HfCoGa2 (No. 63) by N12 -> mean density of states in a window of roughly ±0.2 eV centred on EF 0.474 states/eV per atom
Ni3O4 (No. 65) by MS2 -> mean density of states in a window of roughly ±0.2 eV centred on EF 0.836 states/eV per atom
RuVMo2N2 (No. 38) by HSE06 -> mean density of states in a window of roughly ±0.2 eV centred on EF 0.520 states/eV per atom
Pt6GaSn (No. 225) by HSE06 -> mean density of states in a window of roughly ±0.2 eV centred on EF 0.363 states/eV per atom
hexagonal NbB2 by TM -> mean density of states in a window of roughly ±0.2 eV centred on EF 0.340 states/eV per atom, ⟨vF⟩ 8.261 10⁵ m/s
Ti3S4Te2 (No. 164), -2.25% (0001) biaxial strain by rev-vdW-DF2 -> mean density of states in a window of roughly ±0.2 eV centred on EF 0.432 states/eV per atom, strain-induced change in total energy 10.75 meV atom⁻¹, average in-plane stress (σxx + σyy)/2 (tensile > 0) -3.390 GPa
HfZrMoSe6 (No. 146) by rev-vdW-DF2 -> mean density of states in a window of roughly ±0.2 eV centred on EF 0.510 states/eV per atom, near-EF spin polarization 17.75 %, max. atomic spin moment ms 1.069 μ_B
Mo3Cr2 (No. 123) by LDA -> mean density of states in a window of roughly ±0.2 eV centred on EF 0.673 states/eV per atom
YMnCoGe2 (I-4m2) by MGGAC -> mean density of states in a window of roughly ±0.2 eV centred on EF 0.664 states/eV per atom, near-EF spin polarization -8.82 %, max. atomic spin moment ms 3.397 μ_B
La2AlSi (Amm2), -4.5% biaxial strain in the (010) plane by PBEsol -> mean density of states in a window of roughly ±0.2 eV centred on EF 0.693 states/eV per atom, strain-induced change in total energy 35.40 meV atom⁻¹, average in-plane stress (σxx + σyy)/2 (tensile > 0) -4.925 GPa
Sc5Co4In (No. 123) by HSE06 (remark: doubtful) -> mean density of states in a window of roughly ±0.2 eV centred on EF 0.279 states/eV per atom, near-EF spin polarization 10.03 %
Au3TaTe4 (No. 111), +2% (001) biaxial strain by PBEsol -> mean density of states in a window of roughly ±0.2 eV centred on EF 0.123 states/eV per atom, strain-induced change in total energy 3.593 meV atom⁻¹, average in-plane stress (σxx + σyy)/2 (tensile > 0) 1.016 GPa
Ti4CoCu (No. 123), +1% (110) biaxial strain by r²SCAN -> mean density of states in a window of roughly ±0.2 eV centred on EF 0.614 states/eV per atom, near-EF spin polarization 4.09 %, max. atomic spin moment ms 1.187 μ_B, strain-induced change in total energy 1.751 meV atom⁻¹, average in-plane stress (σxx + σyy)/2 (tensile > 0) 2.025 GPa
Ge5Si4C (No. 44), +0.5% (001) biaxial strain by r²SCAN -> mean density of states in a window of roughly ±0.2 eV centred on EF 0.057 states/eV per atom, strain-induced change in total energy 0.516 meV atom⁻¹, average in-plane stress (σxx + σyy)/2 (tensile > 0) 0.901 GPa
Zr2Cu2GeSiSb2 (P-4m2) by r2SCAN+SOC -> mean density of states in a window of roughly ±0.2 eV centred on EF 0.196 states/eV per atom
NaCu2LaP2 (No. 164) by vdW-DF2 -> mean density of states in a window of roughly ±0.2 eV centred on EF 0.080 states/eV per atom